{"formula": "MnTiB", "sg": "Fmmm, No. 69", "xc": "DFT (PBEsol)", "density of electronic states g(E) within roughly 0.4 eV on either side of the Fermi level [states/eV per atom]": 0.820}